According to PBEsol+DMFT, an Al₃MnRh₂(110) slab (space group P4/mmm) (film thickness 8.3 Å) has a largest persistent d-electron local moment in the paramagnet of 3.071 μ_B and a max. d-shell μ_inst of 3.309 μ_B. At the PBEsol+DMFT level, Al substituting for Pt in L12 CrPt3 (space group Pm-3m) (1 in 24) shows a largest persistent d-electron local moment in the paramagnet of 3.487 μ_B and a max. d-shell μ_inst of 3.739 μ_B. At the PBEsol+DMFT level, GeNiPt (space group P4/nmm) shows a largest persistent d-electron local moment in the paramagnet of 0.007 μ_B, a max. d-shell μ_inst of 0.961 μ_B and a quasiparticle mass renormalisation of 1.118. At the PBEsol+DMFT level, Ca₃MnO₆Zn (space group R-3c) (remark: not the ground state) shows a largest persistent d-electron local moment in the paramagnet of 2.942 μ_B and a max. d-shell μ_inst of 3.145 μ_B. According to PBEsol+DMFT, Ga substituting for Si in Co3Si (space group I4/mmm) (1 in 8) has a largest persistent d-electron local moment in the paramagnet of 0.556 μ_B and a max. d-shell μ_inst of 1.506 μ_B. According to PBEsol+DMFT, Cu_Fe (next to 8 Fe) in Fe₃Ge (space group Fm-3m) (8.33% Cu-doped) has a largest persistent d-electron local moment in the paramagnet of 2.344 μ_B and a max. d-shell μ_inst of 2.607 μ_B. At the PBEsol+DMFT level, Ag₂O₄PdPt (space group P2/m) shows a largest persistent d-electron local moment in the paramagnet of 0.051 μ_B and a max. d-shell μ_inst of 1.135 μ_B. At the PBEsol+DMFT level, a Fe₃La₂(10-10) slab (space group P-3m1) (film thickness 3.5 Å) shows a largest persistent d-electron local moment in the paramagnet of 2.135 μ_B and a max. d-shell μ_inst of 2.519 μ_B. At the PBEsol+DMFT level, O_F in elpasolite Cs₂CuF₆K (1 out of 24) shows a largest persistent d-electron local moment in the paramagnet of 1.799 μ_B and a max. d-shell μ_inst of 1.846 μ_B. At the PBEsol+DMFT level, Mn₃Si (space group Fm-3m) shows a largest persistent d-electron local moment in the paramagnet of 2.227 μ_B and a max. d-shell μ_inst of 2.700 μ_B. At the PBEsol+DMFT level, AsSiTe₂Ti₂ (space group P-4m2) shows a largest persistent d-electron local moment in the paramagnet of 0.116 μ_B, a max. d-shell μ_inst of 1.613 μ_B and a quasiparticle mass renormalisation of 1.140. According to PBEsol+DMFT, CuHgF5 (space group C2/m) has a largest persistent d-electron local moment in the paramagnet of 1.828 μ_B and a max. d-shell μ_inst of 1.869 μ_B. At the PBEsol+DMFT level, a CN₂Ti₂V(001) slab (space group I4/mmm) (film thickness 12.7 Å) shows a largest persistent d-electron local moment in the paramagnet of 0.352 μ_B, a max. d-shell μ_inst of 1.803 μ_B and a quasiparticle mass renormalisation of 1.332. According to PBEsol+DMFT, V substituting for Nb in PbNbF6 (space group Fm-3m) (1 in 4) has a largest persistent d-electron local moment in the paramagnet of 1.971 μ_B and a max. d-shell μ_inst of 2.113 μ_B. According to PBEsol+DMFT, a Co₂FeSb₂Sc(010) slab (space group Pmn2₁) (film thickness 8.2 Å) has a largest persistent d-electron local moment in the paramagnet of 2.411 μ_B and a max. d-shell μ_inst of 2.672 μ_B. At the PBEsol+DMFT level, O₅Sb₂V (space group P-1) shows a largest persistent d-electron local moment in the paramagnet of 1.021 μ_B and a max. d-shell μ_inst of 1.612 μ_B.